DFT results

With r2SCAN meta-GGA, we obtain for orthorhombic Nb4AuIn (space group Cmmm, No. 65) a ⟨v_F²⟩^(1/2) of 0.56 ×10⁶ m/s, an electron–phonon coupling-weighted log-average phonon energy ħω_log of 17 meV, an Allen–Dynes root-mean-square phonon frequency ω2 of 19 meV, an EPC constant λ × second moment of the phonon energy ⟨ω²⟩ of 170 meV², an energy below which phonons contribute 50% of the EPC constant λ of 19 meV and a highest phonon energy ħω_max of 30 meV.

With r2SCAN + SOC, we obtain for monoclinic Ag2ZrTe3 (space group C2/m, No. 12) (remark: The undoped crystal's own electrons and holes change the coefficient by 10 μV/K or more up to 10¹⁹ per cm³ at 600 K and up to 10²⁰ at 900 K, and the second set's often at heavier doping and lower temperature too. Those values hang on the gap, and on giving electrons and holes the same relaxation time. r2SCAN usually makes a gap too narrow. HSE06 gives these bands a gap of 0.77 eV) a ratio of electrical conductivity to relaxation time along the highest-conductivity axis at 300 K without doping of 0.00040 ×10¹⁸ per Ω m s, a ratio of electrical conductivity to relaxation time along the highest-conductivity axis at 600 K without doping of 0.12 ×10¹⁸ per Ω m s, a ratio of electrical conductivity to relaxation time along the highest-conductivity axis at 900 K without doping of 0.99 ×10¹⁸ per Ω m s, a second-largest principal value of intrinsic σ/τ at 300 K of 0.00031 ×10¹⁸ per Ω m s, a second-largest principal value of intrinsic σ/τ at 600 K of 0.079 ×10¹⁸ per Ω m s and a second-largest principal value of intrinsic σ/τ at 900 K of 0.54 ×10¹⁸ per Ω m s.